First-principles data

With DFT-r2SCAN, we obtain for an O atom (bonded to 3 In and 1 Ga; 2.91 Å from the defect) at an O vacancy holding one H (charge -1; as H on metal; the missing O was bonded to 2 In and 1 Ga; nearest metals Ga at 1.5 Å, In at 2.0 Å, In at 2.6 Å, In at 3.2 Å and Ga at 3.2 Å) in amorphous In-Ga-O with In:Ga = 2:1 (remark: not checked against measurements; a learned potential made the glass; it may ionize in a larger cell; metals trap two of the electrons, and in HSE06 such forms are almost never as stable as charge +1; without the cell's charged background, about 0.2 eV higher per unit of positive charge; with the core hole its sign may differ) an O 1s binding energy shift in the initial-state approximation, relative to the O mean in the pristine film of -0.21 eV and an O 1s binding energy shift without final-state effects, relative to the same atom in the absence of the defect of 0.05 eV.
With DFT-r2SCAN, we obtain for an O atom (bonded to 1 In and 2 Ga; 3.83 Å from the defect) at interstitial H (charge -1; as H on metal; nearest metals In at 1.8 Å, Ga at 2.9 Å, Ga at 3.0 Å, Ga at 3.2 Å and Ga at 3.3 Å) in amorphous In-Ga-O with In:Ga = 1:1 (remark: not checked against measurements; a learned potential made the glass; usually not the lowest form at this charge; without the cell's charged background, about 0.2 eV higher per unit of positive charge; with the core hole its sign may differ) an O 1s binding energy shift in the initial-state approximation, relative to the O mean in the pristine film of 0.08 eV and an O 1s binding energy shift without final-state effects, relative to the same atom in the absence of the defect of -0.15 eV.
Calculations on an O atom (neighbours Ga at 1.82 Å (which has 4 O), Ga at 1.91 Å (4 O), Ga at 1.92 Å (4 O); 1.72 Å from the defect) at an O vacancy (charge +2; the missing O was bonded to 2 Ga and 1 Zn; nearest metals Ga at 1.8 Å, Zn at 2.3 Å, Ga at 2.4 Å, Ga at 3.1 Å and Ga at 3.1 Å) in amorphous Ga-Zn-O with Ga:Zn = 2:1 with DFT-r2SCAN (remark: not checked against measurements; a learned potential made the glass; without the cell's charged background, about 0.2 eV higher per unit of positive charge; with the core hole its sign may differ) yield an O 1s binding energy shift in the initial-state approximation, relative to the O mean in the pristine film of 0.92 eV and an O 1s binding energy shift without final-state effects, relative to the same atom in the absence of the defect of 1.17 eV.
Calculations on an O atom (bonded to 1 In and 2 Ga; 2.91 Å from the defect) at an O vacancy (charge 0; the missing O was bonded to 3 Ga; nearest metals Ga at 1.6 Å, Ga at 1.7 Å, Ga at 2.3 Å, Ga at 2.9 Å and Ga at 3.1 Å) in amorphous In-Ga-O with In:Ga = 1:2 with DFT-r2SCAN (remark: not checked against measurements; a learned potential made the glass; with the core hole its sign may differ) yield an O 1s binding energy shift in the initial-state approximation, relative to the O mean in the pristine film of 0.18 eV and an O 1s binding energy shift without final-state effects, relative to the same atom in the absence of the defect of -0.19 eV.
With DFT-r2SCAN, we obtain for an O atom (bonded to 3 Ga; 2.63 Å from the defect) at an O vacancy (charge +2; the missing O was bonded to 3 Ga; nearest metals Ga at 1.5 Å, Ga at 2.0 Å, Ga at 2.8 Å, Ga at 3.0 Å and Ga at 3.4 Å) in amorphous Ga-Zn oxide (Ga:Zn = 5:1) (remark: not checked against measurements; a learned potential made the glass; without the cell's charged background, about 0.2 eV higher per unit of positive charge; with the core hole its sign may differ) an O 1s binding energy shift in the initial-state approximation, relative to the O mean in the pristine film of -0.16 eV and an O 1s binding energy shift without final-state effects, relative to the same atom in the absence of the defect of 0.07 eV.
With DFT-r2SCAN, we obtain for an O atom (bonded to 1 In, 1 Ga and 2 Zn; 3.85 Å from the defect) at an O vacancy holding two H (charge +2; as one H on metal and a hydroxyl; the missing O was bonded to 4 In; nearest metals In at 2.2 Å, In at 2.2 Å, In at 2.5 Å, Zn at 3.0 Å and In at 3.1 Å) in amorphous In-Ga-Zn oxide (In:Ga:Zn = 2:1:3) (remark: not checked against measurements; a learned potential made the glass; includes a lasting rearrangement of the glass; without the cell's charged background, about 0.2 eV higher per unit of positive charge; with the core hole its sign may differ) an O 1s binding energy shift in the initial-state approximation, relative to the O mean in the pristine film of -0.41 eV and an O 1s binding energy shift without final-state effects, relative to the same atom in the absence of the defect of 0.04 eV.
With DFT-r2SCAN, we obtain for an O atom (bonded to 2 Ga and 2 Zn; 3.55 Å from the defect) at interstitial H (charge -1; as a hydroxyl; nearest metals Zn at 2.6 Å, Ga at 2.6 Å, Zn at 2.7 Å, Zn at 2.8 Å and Ga at 2.9 Å) in amorphous Ga-Zn-O with Ga:Zn = 1:1 (remark: not checked against measurements; a learned potential made the glass; metals trap two of the electrons; without the cell's charged background, about 0.2 eV higher per unit of positive charge; with the core hole its sign may differ) an O 1s binding energy shift in the initial-state approximation, relative to the O mean in the pristine film of -0.60 eV and an O 1s binding energy shift without final-state effects, relative to the same atom in the absence of the defect of -0.60 eV.
With DFT-r2SCAN, we obtain for an O atom (bonded to 2 Ga and 1 Zn; 3.00 Å from the defect) at an O vacancy (charge 0; the missing O was bonded to 2 In, 1 Ga and 1 Zn; nearest metals Zn at 1.4 Å, In at 1.8 Å, In at 2.3 Å, Ga at 2.7 Å and Ga at 3.8 Å) in a-InGaZnO (In:Ga:Zn = 2:3:1) (remark: not checked against measurements; a learned potential made the glass; with the core hole its sign may differ) an O 1s binding energy shift in the initial-state approximation, relative to the O mean in the pristine film of 0.18 eV and an O 1s binding energy shift without final-state effects, relative to the same atom in the absence of the defect of 0.08 eV.
With DFT-r2SCAN, we obtain for an O atom (neighbours Zn at 1.93 Å (which has 4 O), Zn at 1.94 Å (4 O), Zn at 1.95 Å (4 O), Zn at 1.97 Å (4 O)) in amorphous Ga-Zn-O with Ga:Zn = 1:5 (defect-free, melt-quenched sample 7) (remark: not checked against measurements; a learned potential made the glass) an O 1s binding energy shift in the initial-state approximation, relative to the O mean in the pristine film of -0.09 eV.
With DFT-r2SCAN, we obtain for an O atom (bonded to 2 In and 2 Zn; 3.17 Å from the defect) at an O vacancy with one H 3.5 Å away (charge -1; as H on metal; the missing O was bonded to 1 In and 3 Zn; the metals nearest to the vacant site are Zn at 1.5 Å, Zn at 2.0 Å, Zn at 2.1 Å, In at 2.1 Å and In at 3.5 Å) in amorphous In-Zn-O with In:Zn = 1:3 (remark: not checked against measurements; a learned potential made the glass; it may ionize in a larger cell; metals trap two of the electrons, and in HSE06 such forms are almost never as stable as charge +1; without the cell's charged background, about 0.2 eV higher per unit of positive charge; with the core hole its sign may differ) an O 1s binding energy shift in the initial-state approximation, relative to the O mean in the pristine film of 0.13 eV and an O 1s binding energy shift without final-state effects, relative to the same atom in the absence of the defect of 0.15 eV.
With DFT-r2SCAN, we obtain for an O atom (bonded to 3 In and 1 Zn; 2.91 Å from the defect) at an O vacancy holding one H (charge +1; as H on metal; the missing O was bonded to 3 In; nearest metals In at 1.9 Å, In at 2.0 Å, In at 2.1 Å, Zn at 3.5 Å and In at 3.5 Å) in amorphous In-Zn-O with In:Zn = 5:1 (remark: not checked against measurements; a learned potential made the glass; without the cell's charged background, about 0.2 eV higher per unit of positive charge; with the core hole its sign may differ) an O 1s binding energy shift in the initial-state approximation, relative to the O mean in the pristine film of 0.08 eV and an O 1s binding energy shift without final-state effects, relative to the same atom in the absence of the defect of -0.17 eV.
With DFT-r2SCAN, we obtain for an O atom (bonded to 1 In and 2 Ga; 2.60 Å from the defect) at interstitial H (charge -1; as H on metal; nearest metals In at 1.9 Å, Ga at 1.9 Å, Zn at 2.6 Å, Ga at 2.8 Å and Zn at 3.1 Å) in a-InGaZnO (In:Ga:Zn = 1:4:1) (remark: not checked against measurements; a learned potential made the glass; usually not the lowest form at this charge; includes a lasting rearrangement of the glass; without the cell's charged background, about 0.2 eV higher per unit of positive charge; with the core hole its sign may differ) an O 1s binding energy shift in the initial-state approximation, relative to the O mean in the pristine film of -0.09 eV and an O 1s binding energy shift without final-state effects, relative to the same atom in the absence of the defect of -0.11 eV.
With DFT-r2SCAN, we obtain for an O atom (bonded to 1 Ga and 3 Zn; 2.83 Å from the defect) at interstitial H (charge +1; as a hydroxyl; nearest metals Zn at 2.2 Å, Zn at 2.4 Å, Ga at 2.4 Å, In at 2.7 Å and Zn at 2.8 Å) in a-InGaZnO (In:Ga:Zn = 1:3:6) (remark: not checked against measurements; a learned potential made the glass; without the cell's charged background, about 0.2 eV higher per unit of positive charge; with the core hole its sign may differ) an O 1s binding energy shift in the initial-state approximation, relative to the O mean in the pristine film of 0.65 eV and an O 1s binding energy shift without final-state effects, relative to the same atom in the absence of the defect of 0.05 eV.
Calculations on an O atom (neighbours Ga at 1.94 Å (which has 4 O), In at 2.10 Å (5 O), In at 2.16 Å (6 O); 1.68 Å from the defect) at an O vacancy (charge +2; the missing O was bonded to 4 In; nearest metals In at 2.3 Å, In at 2.4 Å, In at 2.4 Å, Zn at 2.8 Å and In at 3.3 Å) in a-InGaZnO (In:Ga:Zn = 1:1:2) with DFT-r2SCAN (remark: not checked against measurements; a learned potential made the glass; includes a lasting rearrangement of the glass; without the cell's charged background, about 0.2 eV higher per unit of positive charge; with the core hole its sign may differ) yield an O 1s binding energy shift in the initial-state approximation, relative to the O mean in the pristine film of 0.04 eV and an O 1s binding energy shift without final-state effects, relative to the same atom in the absence of the defect of 0.29 eV.
With DFT-r2SCAN, we obtain for an O atom (bonded to 2 In and 1 Ga; 3.15 Å from the defect) at interstitial H (charge -1; as H on metal; nearest metals Zn at 1.7 Å, In at 1.8 Å, In at 2.6 Å, In at 3.3 Å and Ga at 3.7 Å) in amorphous In-Ga-Zn oxide (In:Ga:Zn = 3:2:1) (remark: not checked against measurements; a learned potential made the glass; usually not the lowest form at this charge; without the cell's charged background, about 0.2 eV higher per unit of positive charge; with the core hole its sign may differ) an O 1s binding energy shift in the initial-state approximation, relative to the O mean in the pristine film of 0.19 eV and an O 1s binding energy shift without final-state effects, relative to the same atom in the absence of the defect of -0.20 eV.
Calculations on an O atom (bonded to 1 In and 3 Zn; 3.47 Å from the defect) at interstitial H (charge +1; as a hydroxyl; nearest metals Zn at 2.2 Å, Zn at 2.4 Å, Zn at 2.5 Å, Zn at 2.6 Å and Zn at 3.0 Å) in amorphous In-Zn-O with In:Zn = 1:5 with DFT-r2SCAN (remark: not checked against measurements; a learned potential made the glass; includes a lasting rearrangement of the glass; without the cell's charged background, about 0.2 eV higher per unit of positive charge; with the core hole its sign may differ) yield an O 1s binding energy shift in the initial-state approximation, relative to the O mean in the pristine film of 0.40 eV and an O 1s binding energy shift without final-state effects, relative to the same atom in the absence of the defect of 0.27 eV.